Simulation summary

bare bixbyite In2O3(111), surface In atom (bonded to 5 O, and to F of the adsorbate; 0.9 Å below the adsorbate-free surface's top heavy atom; one of 2 alike) beside reacted SiF4 (split into F3Si (on O) and F (on In)), coverage 0.56 per nm²
functional: r²SCAN ΔSCF on r²SCAN+rVV10 geometries
remark: its lab check passed, but had no case like this; its calibration, in a metal, may not carry over; other products may be lower
BE(In 3d5/2) relative to E_vac of the surface prior to adsorption (single-line experimental calibration): 449.67 eV

clean InP(110), surface In atom (bonded to 3 P, and to N of the adsorbate; 0.3 Å below the adsorbate-free surface's top heavy atom) beside intact adsorbed SiMe3(NHSiMe3), adsorbed at a surface density of 0.68 × 10¹⁴ per cm²
functional: PBEsol ΔSCF on r²SCAN+rVV10 geometries
remark: its lab check passed, but had no case like this; its calibration, in a metal, may not carry over
BE(In 3d5/2) relative to E_vac of the surface prior to adsorption (single-line experimental calibration): 449.23 eV